Computed values

Within RPBE on r2SCAN geometries, a Mo interstitial (Moᵢ) in NiSi in #62 (remark: not checked against measurements; it pushes an atom of Ni off its site) is found to have a dissolution energy of Mo, referenced to bulk Mo of 1.82 eV.